Q: What does WC give for Sc-site In (next to 3 As and 2 S) in Sc8As4S3 in C2/m (with 12.5% indium)?
A: The density of states within about 0.4 eV of the Fermi level is 0.381 states/eV per atom.

Q: What does MACE-MPA-0 (machine-learned potential) give for the (110) surface plane of Co4Pt3Pd2Ni in P4/mmm (3.8-Å-thick slab)?
A: The surface energy is 1.9 J/m².

Q: What does rev-vdW-DF2 give for the (11-20) surface of CaYPt4Sn2 in P-6m2 (11.3 Å film)?
A: The density of states within about 0.2 eV of the Fermi level is 0.519 states/eV per atom.

Task: estimate the r²SCAN result for Ge2Si13As in P1 (far pair).
Answer: shortest distance between the two As atoms 4.567 Å

Q: What does r²SCAN+D4 give for BaLaNO in Pmc21?
A: The calculated widest gap near the Fermi level is 1.474 eV and the calculated gap between filled and empty levels is 1.474 eV.

Task: estimate the DFT-LDA result for Mo2S2SeTe in P3m1.
Answer: calculated widest gap near the Fermi level 0.511 eV and calculated gap between filled and empty levels 0.511 eV

Q: What does DFT-LDA give for CrRhPtPd in P4mm?
A: The density of states within about 0.4 eV of the Fermi level is 0.981 states/eV per atom and the largest spin moment on one atom is 1.272 μB.

Q: What does r²SCAN give for Ga-site Pb in Mg2RhGa in P63/mmc (substitution level 1/8)?
A: The density of states within about 0.4 eV of the Fermi level is 0.501 states/eV per atom.

Task: estimate the r²SCAN result for neutral interstitial Te in Ge7S2SeTe4 in Cm (42-atom cell, μ_i = μ_i(pure element)) (remark: doubtful: it includes the strain energy of another functional's geometry).
Answer: defect formation energy 2.6 eV

Q: What does MS0 give for the (100) surface of B2NP in Pmn21 (7.2 Å film) (remark: doubtful: it includes the strain energy of another functional's geometry)?
A: The surface energy is 0.2 J/m².

Q: What does rMS-RPBEl give for a (010) film of PbS2 (about 10 Å thick)?
A: The electron affinity is 3.2 eV.

Task: estimate the r²SCAN+SOC result for the (100) surface plane of SrLa2Sn2 in P4/mbm (4.5-Å-thick slab).
Answer: work function 2.5 eV

Task: estimate the GGA-PBEsol result for Ti4Fe5Ga in P4/mmm (remark: without LO-TO splitting).
Answer: top optical phonon 390 cm⁻¹

Task: estimate the r²SCAN+rVV10 result for Nb-site Pd in Cr3Si-type Nb3Rh (substitution level 1/24).
Answer: density of states within about 0.4 eV of the Fermi level 0.829 states/eV per atom

Q: What does BEEF-vdW give for N-site O (next to 1 Ti and 5 Zr) in ordered Zr0.75Ti0.25N in I4/mmm (substitution level 1/16)?
A: The substitution energy is -1.7 eV.

Q: What does GGA-PBEsol give for ZrTiNi2Si2 in Amm2?
A: The density of states within about 0.4 eV of the Fermi level is 0.701 states/eV per atom.

Q: What does DFT-LDA give for a neutral S vacancy (site 2 of 5) in a sheet of Sn4GeS5Se5 (30-atom cell) (remark: doubtful)?
A: The ionization potential is 6.2 eV.

Q: What does GGA-PBEsol give for Bi-site Se (site 3 of 3) in BiTeO4 in C2 (substitution level 1/4)?
A: The calculated widest gap near the Fermi level is 1.013 eV and the calculated gap between filled and empty levels is 0.000 eV.

Task: estimate the DFT-LDA result for a neutral In vacancy in AgIn2Ga9 in P4/mmm (24-atom cell, from the pure elements) (remark: doubtful: it includes the strain energy of another functional's geometry).
Answer: defect formation energy 0.8 eV

Q: What does GGA-PBEsol give for the (110) surface plane of Ti2Nb2CN3 in P4mm (8.7-Å-thick slab)?
A: The density of states within about 0.2 eV of the Fermi level is 0.447 states/eV per atom.

Q: What does HLE16 give for a two-dimensional structure of ordered GaTe0.5Se0.5 in P63mc (2L) (remark: doubtful)?
A: The electron affinity is 5.7 eV.

Task: estimate the PET-OMat-S (machine-learned potential) result for SrPd2Au4 in I4/mmm.
Answer: energy of formation -0.4 eV per atom

Task: estimate the MS0 result for a neutral S vacancy (site 4 of 5) in a sheet of Mo3S5Te (27-atom cell) (remark: doubtful).
Answer: ionization potential 5.4 eV

Task: estimate the GGA-PBEsol result for the (001) surface plane of Zr3Cu4Al2 in C2/m (14.1-Å-thick slab).
Answer: density of states within about 0.2 eV of the Fermi level 0.896 states/eV per atom

Q: What does r²SCAN give for Nb substituting for Hf (site 1 of 2) in Hf4C2SbAs in P-6m2 (1 in 16)?
A: The substitution energy is 0.6 eV.

Task: estimate the GGA-PBEsol result for the (11-20) surface plane of KRhF6 in R-3 (11.2-Å-thick slab).
Answer: density of states within about 0.2 eV of the Fermi level 0.897 states/eV per atom, spin polarisation near the Fermi level -99.99 % and largest spin moment on one atom 1.048 μB

Task: estimate the GGA-PBEsol result for the (11-20) surface plane of Hf4AuGeN2 in P-6m2 (8.0-Å-thick slab).
Answer: density of states within about 0.2 eV of the Fermi level 0.531 states/eV per atom

Q: What does SevenNet-0 (machine-learned potential) give for a neutral Pd vacancy (10-fold site) in Ca3Pd4Bi2 in C2/m (36-atom cell, from the pure elements)?
A: The defect formation energy is 0.5 eV.

Q: What does GGA-PBEsol give for a neutral Pd vacancy (site 2 of 4) in Ca2MnPd9 in P4/mmm (24-atom cell)?
A: The density of states within about 0.4 eV of the Fermi level is 0.777 states/eV per atom, the spin polarisation near the Fermi level is -0.12 %, the net spin moment of the cell is 9.023 μB and the largest spin moment on one atom is 3.892 μB.

Task: estimate the optPBE-vdW result for a thin film exposing the (101) face of ZrRh5Al4 (roughly 9 angstroms thick, using the ordered phase's crystallographic axes).
Answer: work function 4.1 eV

Q: What does DD-r²SCANH give for FeSbSe in P21/c?
A: The calculated widest gap near the Fermi level is 0.908 eV and the calculated gap between filled and empty levels is 0.908 eV.

Q: What does r²SCAN give for N-site O (site 6 of 6) in Ti6HfCN6 in R3m (with 16.7% oxygen)?
A: The lattice constant a is 3.052 Å, the lattice constant c is 51.91 Å, the mean distance from the doped site to its 6 nearest neighbours is 2.214 Å and the change in volume per atom is 0.700 %.